Calculated properties

Q: What does r²SCAN give for an O atom (bonded to 1 In and 2 Ga; 3.31 Å from the defect) at interstitial H (charge -1; as a hydroxyl; nearest metals Zn at 2.3 Å, Zn at 2.4 Å, Ga at 2.7 Å, Zn at 2.9 Å and Ga at 3.0 Å) in amorphous multicomponent oxide with In, Ga and Zn cations in a mole ratio of 2:1:3 (remark: not checked against measurements; a learned potential made the glass; it may ionize in a larger cell; metals trap two of the electrons, and in HSE06 such forms are almost never as stable as charge +1; without the cell's charged background, about 0.2 eV higher per unit of positive charge; with the core hole its sign may differ)?
A: The initial-state O 1s binding-energy shift (relative to its element's mean in the defect-free film) is 0.25 eV and the initial-state O 1s binding-energy shift (relative to the same atom without the defect) is -0.03 eV.

Task: estimate the r²SCAN+rVV10 result for the removal of one surface atom as IrF2(g) on bare Ir(100) following fluorine adsorption, 27.2 × 10¹⁴ cm⁻² F added (1.18 nm² surface cell) (remark: not checked against measurements; a rebuilt layer, which a real surface needn't reach; an upper bound).
Answer: removal energy (at the easiest site found, with any ligands taken from the surface) 3.36 eV

Task: estimate the rev-vdW-DF2//r²SCAN+rVV10 result for the reaction Zr(C2H5)4* → Zr vacancy + Zr(C2H5)4(g) at a top Zr atom (originally bonded to 6 F; already out on the surface, 6.4 Å from its lattice site) on F-covered monoclinic ZrO2(-111), 18.0 F atoms/nm² (1.33 nm² supercell with the surface rebuilt) (remark: not checked against measurements; includes a rearrangement of the surface; the surface has many rebuilt forms, and lower ones may exist; the surface is metastable, as it has a lower form).
Answer: desorption energy of the etch product 1.69 eV

Q: What does PBEsol on rescaled r²SCAN geometries give for a freestanding 2.86 nm (001) film of Al3Ru2 [#139] (slab of 20 atomic layers cleaved to leave Al 1.26 Å above the underlying Ru plane on each face) (remark: not checked against measurements)?
A: The excess energy over the bulk crystal (0 K) is 0.084 eV/atom and the excess energy per nominal surface area (0 K) is 1.43 J/m².